Calculated properties

GGA-PBE predicts that cubic MnAl in #221 (keeping the MnZn lattice) has a mean nearest-neighbor separation of 2.620 Å and a mean bond length between the Al site and its 8 nearest neighbours of 2.620 Å.
r²SCAN gives YSc5N6 in Pmmm (+1.6% biaxial strain in the (001) plane, other dimensions held) a mean nearest-neighbor separation of 2.282 Å, a smallest first-neighbour distance of yttrium of 2.332 Å and a longest Y–X distance (X = first-shell neighbor) of 2.384 Å.
rev-vdW-DF2 predicts that tetragonal ZnO in #123 (-3% (001) biaxial strain, out-of-plane dimension fixed) has a mean nearest-neighbor separation of 1.948 Å, a smallest first-neighbour distance of oxygen of 1.948 Å and a longest O–X distance (X = first-shell neighbor) of 1.948 Å.
GGA-PBEsol gives a nanosheet of CrTe2 (ΔL/L0 = +4% along the in-plane direction orthogonal to a shortest lattice vector, other dimensions clamped) a mean nearest-neighbor separation of 2.675 Å, a thickness d from the bottommost to the topmost atom of 3.238 Å, a smallest first-neighbour distance of chromium of 2.675 Å and a longest Cr–X distance (X = first-shell neighbor) of 2.697 Å.
r²SCAN gives orthorhombic Ge2Si in #74 (under +1.5% shear between [001] and [100]) a mean nearest-neighbor separation of 2.404 Å, a smallest first-neighbour distance of germanium of 2.410 Å and a longest Ge–X distance (X = first-shell neighbor) of 2.453 Å.
r²SCAN gives W2Si3Ge in Amm2 (+2.4% biaxial strain in the (001) plane, other dimensions held) a mean nearest-neighbor separation of 2.603 Å, a smallest first-neighbour distance of silicon of 2.565 Å and a longest Si–X distance (X = first-shell neighbor) of 2.725 Å.
GGA-PBEsol predicts that trigonal Al3NPAs in #156 (keeping the Ga3NPAs lattice) has a mean nearest-neighbor separation of 2.159 Å and a mean radius of the first coordination shell around the aluminum site of 2.241 Å.
r²SCAN predicts that trigonal Hf2TiCN2 in #164 (keeping the Hf2ZrCN2 lattice) has a mean nearest-neighbor separation of 2.280 Å and a mean bond length between the Ti site and its 6 nearest neighbours of 2.251 Å.
r²SCAN predicts that orthorhombic AgCuSe in #63 (under +3.6% shear between [001] and [100]) has a mean nearest-neighbor separation of 2.440 Å, a smallest first-neighbour distance of selenium of 2.380 Å and a longest Se–X distance (X = first-shell neighbor) of 2.560 Å.
PBE+D3(BJ) predicts that monoclinic Hf2Sn2Se3S5 in #8 (under +4.5% shear between [010] and [100]) has a mean nearest-neighbor separation of 2.569 Å, a smallest first-neighbour distance of selenium of 2.634 Å and a longest Se–X distance (X = first-shell neighbor) of 2.742 Å.
PBE+D3(BJ) predicts that In3GaSe4 in P3m1 (+2% biaxial strain in the (0001) plane, other dimensions held) has a mean nearest-neighbor separation of 2.637 Å, a smallest first-neighbour distance of indium of 2.638 Å and a longest In–X distance (X = first-shell neighbor) of 2.802 Å.
DFT-LDA gives a sheet of ScSbSe2Te a mean nearest-neighbor separation of 2.715 Å, a thickness d from the bottommost to the topmost atom of 6.818 Å, an a-axis length of 3.959 Å, a lattice parameter b of 6.955 Å and a mean bond length between the Sc site and its 6 nearest neighbours of 2.805 Å.